DFT results

r²SCAN gives AgCeOS in P4/nmm an electronic DOS in a window of about ±0.4 eV centered on the Fermi energy of 0.773 states/eV per atom, a spin polarisation near the Fermi level of 88.38 % and a max. atomic spin moment m_s of 0.883 μB.
TPSS gives θ-TaN in P-6m2 an electronic DOS in a window of about ±0.4 eV centered on the Fermi energy of 0.051 states/eV per atom.
In the lab, AsCr2 (P4/nmm) shows an ordered moment of 1.2 μB (for Cr, 77 K, Cr II site). DFT-LDA gives AsCr2 in Fm-3m (remark: not the ground state) an electronic DOS in a window of about ±0.4 eV centered on the Fermi energy of 1.315 states/eV per atom, a spin polarisation near the Fermi level of 45.41 %, a max. atomic spin moment m_s of 1.722 μB, a magnetocrystalline anisotropy energy (MAE, easy axis positive) of 0.000 meV/atom, a magnetocrystalline anisotropy energy density (positive for an easy axis) of 0.000 MJ/m³ and a μ_orb of the most magnetic element of 0.000 μB.
r²SCAN predicts that GeLa2Lu2OSi in P4/mmm (2 + 2 superlattice) has an electronic DOS in a window of about ±0.4 eV centered on the Fermi energy of 0.698 states/eV per atom.